DFT results

[DFT-LDA] Sn4N (space group Cmmm): volume = 21.8 Å³/atom
[GGA-PBEsol] B19 RhMo (space group Pmma), uniaxial strain ε = +2.4% along [010]: longest distance from Rh to its first shell of neighbours = 2.786 Å, mean transverse strain = -0.535 %
[GGA-PBEsol] MgCd4STe4 (space group R3m): hole mass (harmonic mean over directions) = 0.193 m_e
[r²SCAN] CoGe (space group Pnma): lattice constant a = 5.352 Å, lattice constant b = 3.146 Å, lattice constant c = 6.094 Å, density = 8.516 g/cm³, mean distance to the nearest neighbour = 2.324 Å, shortest distance from Co to its first shell of neighbours = 2.324 Å; vs experimental value: CoGe (Ni3Sn4 type, C2/m): density 8.24 g/cm³ (pycnometric)
[CHGNet 0.3.0+D3(BJ) (machine-learned potential)] Al3GaN4 (space group R3m), biaxially strained by +1% in the (0001) plane: energy relative to the unstrained cell = 2.637 meV/atom, mean in-plane stress, positive in tension = 3.943 GPa
[PET-OMAD-S (machine-learned potential)] SbAlNP (space group P2221): energy of formation = -0.12 eV/atom
[HSE] Sn2PbSe2Te (space group P3m1) (remark: doubtful: it includes the strain energy of another functional's geometry): energy of formation = -0.41 eV/atom
[r²SCAN] Cd4SSe2Te (space group P4/mmm): density of states within about 0.2 eV of the Fermi level = 0.092 states/eV per atom
[Stillinger-Weber (force field)] Zn3Hg2S3Te2 (space group R3m) (remark: without LO-TO splitting): top optical phonon = 439 cm-1
[GGA-PBEsol] Mg3Ba3AsP2H3 (space group R3): elastic Debye temperature = 316.7 K
[HSE] Al2Ag2La (space group I4/mmm), uniaxial [110] strain of +3%, laterally clamped: lowest optical phonon at the zone centre (negative if imaginary) = 50.76 cm⁻¹
[SCAN] SnCdPb3S5 (space group R3m): calculated smallest direct gap = 0.596 eV
[DFT-LDA] AuPdCa2 (space group Fm-3m): energy of formation = -0.75 eV/atom
[rVV10] HBr phase III (space group Cmc21), at 1 GPa: lowest optical phonon at the zone centre (negative if imaginary) = 55.36 cm⁻¹
[HSE] ZnCdMg2O4 (space group P-4m2): calculated smallest direct gap = 2.912 eV
[HSE] La2AsSb (space group R-3m): density of states within about 0.4 eV of the Fermi level = 0.091 states/eV per atom